Computed values

Crystal; Space group; Case; Theory; Remark; Result; experimental value
lead oxide (PbO2); #58; -; r2SCAN meta-GGA; -; formation energy from the elements -0.97 eV/atom; PbO2 (plattnerite, P42/mnm): formation enthalpy = -277.4 kJ/mol (298.15 K)
intermetallic MnFe2Co; #166; -; r2SCAN meta-GGA; without LO-TO splitting; highest-frequency Γ mode without LO–TO splitting 290 1/cm; -
manganese nickel sulfide (MnNi3S4); #215; biaxially strained by -0.75% in the (110) plane; PBEsol+DMFT; -; "maximum PM-phase persistent d-shell moment 0.117 μ_B; max. instantaneous d moment 1.985 μ_B; quasi-particle mass in units of the bare band mass 1.342"; -
intermetallic MnFe2; #63; biaxially strained by +1.2% in the (100) plane; PET-OMat-S (machine-learned potential); -; V/N 10.4 Å3/atom; -
BiClS; #11; -; vdW-DF-C09; -; lowest q = 0 optical phonon frequency ν_opt (minus sign if imaginary) 36.21 1/cm; -
NaCu3SSe; P3m1; -; HSE06 hybrid DFT; -; Debye temperature from elastic wave velocities 140.7 K; -
intermetallic LaCuAl5; #123; -; N12-SX; -; calculated band gap 0.00 eV; -
Sn4ZnPbS2Te4; Cm; -; r²SCAN0; -; calculated minimum vertical band gap 1.621 eV; -